r²SCAN+U predicts that Sr2CrMoO6 in C2/m has a highest phonon frequency of 825 cm-1, a mean phonon frequency of 331 cm-1, a Debye temperature of the mean phonon frequency of 635 K, a widest phonon gap of 74 cm-1, a zero point energy of 61.6 meV/atom and an isochoric specific heat at 298 K of 0.470 J/(g K).

r²SCAN+rVV10 gives alpha-SnO (remark: may be too low, without LO-TO splitting) a highest phonon frequency of 535 cm-1.

r2SCAN meta-GGA gives InSbS4 in Imma (remark: may be too low, without LO-TO splitting) a highest phonon frequency of 346 cm-1.

r2SCAN meta-GGA gives ordered Ba0.5Sr1.5Si in Pmc2_1 a highest phonon frequency of 245 cm-1, a highest longitudinal phonon frequency at gamma of 245 cm-1, a mean phonon frequency of 120 cm-1, a Debye temperature of the mean phonon frequency of 231 K, a widest phonon gap of 23 cm-1 and a zero point energy of 22.3 meV/atom.

r2SCAN meta-GGA gives K2(HF)4(HF2)F in P2_1/c a highest phonon frequency of 3191 cm-1, a highest longitudinal phonon frequency at gamma of 3191 cm-1, a mean phonon frequency of 666 cm-1, a Debye temperature of the mean phonon frequency of 1279 K, a widest phonon gap of 524 cm-1 and a zero point energy of 124.0 meV/atom.

r2SCAN meta-GGA gives Sr2FeCrAsO3 in P4/nmm a highest phonon frequency of 699 cm-1, a highest longitudinal phonon frequency at gamma of 694 cm-1, a mean phonon frequency of 262 cm-1, a Debye temperature of the mean phonon frequency of 503 K, a widest phonon gap of 16 cm-1 and a zero point energy of 48.8 meV/atom.

r²SCAN+U gives FeOF in Pmn21 a highest phonon frequency of 767 cm-1, a highest longitudinal phonon frequency at gamma of 760 cm-1, a mean phonon frequency of 332 cm-1, a Debye temperature of the mean phonon frequency of 637 K, a widest phonon gap of 0 cm-1 and a zero point energy of 61.8 meV/atom.

r2SCAN meta-GGA gives EuFe2As2 in I4/mmm (remark: may be too low, without LO-TO splitting) a highest phonon frequency of 279 cm-1.

r2SCAN meta-GGA predicts that HfGe in Fm-3m has a highest phonon frequency of 228 cm-1, a mean phonon frequency of 158 cm-1, a Debye temperature of the mean phonon frequency of 303 K, a widest phonon gap of 43 cm-1, a zero point energy of 29.3 meV/atom and an isochoric specific heat at 298 K of 0.188 J/(g K).

r²SCAN+rVV10 gives SiSe2 in P2_1/c a highest phonon frequency of 499 cm-1, a highest longitudinal phonon frequency at gamma of 495 cm-1, a mean phonon frequency of 219 cm-1, a Debye temperature of the mean phonon frequency of 420 K, a widest phonon gap of 106 cm-1 and a zero point energy of 40.7 meV/atom.

r2SCAN meta-GGA predicts that Cu2GaF6 in Pnnm (remark: may be too low, without LO-TO splitting) has a highest phonon frequency of 550 cm-1.

r2SCAN meta-GGA gives TlCr3S5 in C2/m a highest phonon frequency of 386 cm-1, a highest longitudinal phonon frequency at gamma of 380 cm-1, a mean phonon frequency of 226 cm-1, a Debye temperature of the mean phonon frequency of 433 K, a widest phonon gap of 0 cm-1 and a zero point energy of 42.0 meV/atom.